Calculated properties

crystal; space group; system; theory; calculated largest eigenvalue gap in the neighborhood of the Fermi level [eV]; calculated energy gap between occupied and unoccupied states [eV]
Cs3RhF6; R-3; K on the Cs site (site 1 of 2), 1/9 substitution; WC; 2.114; 2.114